First-principles data

According to GGA-PBEsol, the (110) surface of Mn4Co3Ni (P4/mmm) (6.0 Å film) has a surface energy σ of 2.6 J/m².
According to PET-MAD-S 1.6 (machine-learned potential), a (11-20)-oriented surface of VTa2NbC4 (R-3m) (7.7 Å thick film) has a surface energy σ of 3.5 J/m².
According to r²SCAN, a (11-20)-oriented surface of Fe2Co3Ni2 (R3m) (6.2 Å thick film) has a surface energy σ of 2.4 J/m².
According to WC, a (110)-oriented surface of SnPtGe (F-43m) (4.4 Å thick film) (remark: doubtful: it includes the strain energy of another functional's geometry) has a surface energy σ of 0.8 J/m².
At the DFT-LDA level, a (010)-oriented surface of CsSnF2Br (Cm) (10.7 Å thick film) (remark: doubtful: it includes the strain energy of another functional's geometry) shows a surface energy σ of 0.2 J/m².
At the HSE level, the (110) surface of HfGeO4 (I41/amd) (11.8 Å film) shows a surface energy σ of 1.2 J/m².
At the MACE-MPA-0 (machine-learned potential) level, the (001) surface of TaNi4P2 (P42/mnm) (8.7 Å film) shows a surface energy σ of 1.9 J/m².
At the GGA-PBEsol level, a (010)-oriented surface of KAuSe (Cmcm) (12.2 Å thick film) shows a surface energy σ of 0.2 J/m².
At the r²SCAN level, a (100)-oriented surface of UCu2Si2 (I4/mmm) (5.8 Å thick film) (remark: doubtful) shows a surface energy σ of 1.8 J/m².
At the GGA-PBEsol level, a (100)-oriented surface of La3Cu2Zn7 (C2/m) (13.2 Å thick film) shows a surface energy σ of 1.1 J/m².
According to GGA-PBEsol, the (110) surface of La4Pd2Sn5 (C2/m) (8.6 Å film) has a surface energy σ of 1.2 J/m².
At the r2SCAN+rVV10 level, a (101)-oriented surface of CrNi4 (I4/m) (8.7 Å thick film) (remark: doubtful: it includes the strain energy of another functional's geometry) shows a surface energy σ of 3.4 J/m².
According to vdW-DF3-opt1, the (11-20) surface of ZnHfN2 (R-3m) (8.3 Å film) (remark: doubtful: it includes the strain energy of another functional's geometry) has a surface energy σ of 1.6 J/m².
At the r2SCAN+SOC level, a (110)-oriented surface of Cs2AgIrCl6 (Fm-3m) (14.2 Å thick film) (remark: doubtful: it includes the strain energy of another functional's geometry) shows a surface energy σ of 0.3 J/m².
At the GGA-PBEsol level, a (100)-oriented surface of SrRuIrGa2 (I-4m2) (10.6 Å thick film) shows a surface energy σ of 1.6 J/m².
At the vdW-DF3-opt1 level, a (100)-oriented surface of TaAu5 (C2/m) (11.9 Å thick film) (remark: doubtful: it includes the strain energy of another functional's geometry) shows a surface energy σ of 1.2 J/m².